The reaction Si-O + H2S → Si-SH + H-O of one molecule with one Si-O bond in methylated silica glass (SiCOH) with equal numbers of methyl groups and Si atoms (simulation cell Si22C22O33H66) (single site chosen for low product energy, bond length: 1.65 Å, attacked Si coordination: 3 O + 1 C, leaving O coordination: 2 Si, bond angle at that O: 128°) was studied in r2SCAN+rVV10 (remark: this method missed its lab check on reaction energies; the glass is a bond-switching model), where its ΔG_rxn (25 °C, each gas at 1 bar) equals 0.65 eV, its ΔG_rxn (400 °C, each gas at 1 bar) equals 1.24 eV and its ΔG_rxn (900 °C, each gas at 1 bar) equals 1.97 eV. The reaction Si-O + HCl → Si-Cl + H-O of one molecule with one Si-O bond in densified amorphous SiO2 network (scission of a representative 1.62 Å bond, with 4 O around the attacked silicon and 2 Si subtending 137° at the leaving oxygen) was studied in r2SCAN+rVV10 (remark: this method missed its lab check on reaction energies; the glass is a bond-switching model), where its ΔG_rxn (25 °C, each gas at 1 bar) equals 2.50 eV, its ΔG_rxn (400 °C, each gas at 1 bar) equals 3.09 eV and its ΔG_rxn (900 °C, each gas at 1 bar) equals 3.83 eV. Within r2SCAN+rVV10, the reaction Si-Si + H2 → Si-H + H-Si of one molecule with one Si-Si bond in a-SiO_x with x = 1.5 (simulation cell: Si44O66) (at one 2.41 Å bond picked as typical, with the attacked Si bonded to 4 Si, and the leaving Si to 2 O and 2 Si at angles of 102°, 110° and 118° to the bond) (remark: this method missed its lab check on reaction energies; the glass is a bond-switching model) is found to have a ΔG_rxn (25 °C, each gas at 1 bar) of 1.09 eV, a ΔG_rxn (400 °C, each gas at 1 bar) of 1.58 eV and a ΔG_rxn (900 °C, each gas at 1 bar) of 2.24 eV. The reaction W-O + NH3 → W-NH2 + H-O of one molecule with one W-O bond in amorphous phase of WO3 (typical W–O bond (1.7 Å) whose attacked W has 5 O neighbours and whose leaving O has 1 W neighbours) was studied in r2SCAN+rVV10 (remark: this method missed its lab check on reaction energies; a learned potential made the glass; its cells are open ones, with large voids; the search is unsure in glasses with a metal; the attacked bond doesn't fully break), where its ΔG_rxn (25 °C, each gas at 1 bar) equals 0.07 eV, its ΔG_rxn (400 °C, each gas at 1 bar) equals 0.67 eV and its ΔG_rxn (900 °C, each gas at 1 bar) equals 1.41 eV. The reaction Al-N + CH3OH → Al-OCH3 + H-N of one molecule with one Al-N bond in amorphous phase of AlN (at a typical 1.87 Å bond making Al–N–Al angles of 110° and 114°, target Al bonded to 4 N, leaving N to 3 Al) was studied in r2SCAN+rVV10 (remark: this method missed its lab check on reaction energies; a learned potential made the glass; other bonds change too; the search is unsure in glasses with a metal; the molecule splits at another bond first; the attacked bond doesn't fully break), where its ΔG_rxn (25 °C, each gas at 1 bar) equals 4.86 eV, its ΔG_rxn (400 °C, each gas at 1 bar) equals 5.67 eV and its ΔG_rxn (900 °C, each gas at 1 bar) equals 6.72 eV. Within r2SCAN+rVV10, the reaction As-As + HCl → As-Cl + H-As of one molecule with one As-As bond in amorphous phase of As2Se3 (single bond picked as typical, 2.5 Å, attacked As with Se/As neighbour counts 2/1, leaving As with Se/As counts 2/1, angles 89° and 101° to the bond) (remark: this method missed its lab check on reaction energies; a learned potential made the glass) is found to have a ΔG_rxn (25 °C, each gas at 1 bar) of 0.82 eV, a ΔG_rxn (400 °C, each gas at 1 bar) of 1.37 eV and a ΔG_rxn (900 °C, each gas at 1 bar) of 2.06 eV. The reaction Si-N + HBr → Si-Br + H-N of one molecule with one Si-N bond in SiN:H (Si-rich, amorphous, H content 13 at.%, model Si52N56H16) (one Si–N bond (1.78 Å) chosen for a low-lying TS, with 3 N and 1 Si around the attacked Si and 3 Si around the leaving N, whose other bonds lie at 103° and 113° to it) was studied in r2SCAN+rVV10 (remark: this method missed its lab check on reaction energies; the glass is a bond-switching model; the attacked bond doesn't fully break), where its ΔG_rxn (25 °C, each gas at 1 bar) equals -0.11 eV, its ΔG_rxn (400 °C, each gas at 1 bar) equals 0.48 eV and its ΔG_rxn (900 °C, each gas at 1 bar) equals 1.24 eV. The reaction Si-N + CH3OH → Si-OCH3 + H-N of one molecule with one Si-N bond in amorphous SiBCN with 8% H (modelled as Si28B24N54C8H10) (at one 1.77 Å bond picked for a low transition state, with the attacked Si bonded to 3 N and 1 C, and the leaving N to 1 H, 1 B and 1 Si at angles of 108° and 146° to the bond) was studied in r2SCAN+rVV10 (remark: this method missed its lab check on reaction energies; the glass is a bond-switching model; other bonds change too; this glass's gap and easiest reactions may be those of defects), where its ΔG_rxn (25 °C, each gas at 1 bar) equals -1.03 eV, its ΔG_rxn (400 °C, each gas at 1 bar) equals -0.34 eV and its ΔG_rxn (900 °C, each gas at 1 bar) equals 0.54 eV. The reaction Ge-O + CH3OH → Ge-OCH3 + H-O of one molecule with one Ge-O bond in amorphous GeO2 (at one 1.77 Å bond picked for a low product, with the attacked Ge bonded to 4 O, and the leaving O to 2 Ge at an angle of 111° to the bond) was studied in r2SCAN+rVV10 (remark: this method missed its lab check on reaction energies; a learned potential made the glass; other bonds change too; the attacked bond doesn't fully break), where its ΔG_rxn (25 °C, each gas at 1 bar) equals -0.38 eV, its ΔG_rxn (400 °C, each gas at 1 bar) equals 0.21 eV and its ΔG_rxn (900 °C, each gas at 1 bar) equals 0.95 eV. Within r2SCAN+rVV10, the reaction Zn-O + H2S → Zn-SH + H-O of one molecule with one Zn-O bond in amorphous InGaZnO4 (at one 1.92 Å bond picked as typical, with the attacked Zn bonded to 4 O, and the leaving O to 1 Ga, 1 Zn and 1 In at angles of 110° and 113° to the bond) (remark: this method missed its lab check on reaction energies; a learned potential made the glass; other bonds change too; the search is unsure in glasses with a metal) is found to have a ΔG_rxn (25 °C, each gas at 1 bar) of 1.59 eV, a ΔG_rxn (400 °C, each gas at 1 bar) of 2.27 eV and a ΔG_rxn (900 °C, each gas at 1 bar) of 3.13 eV.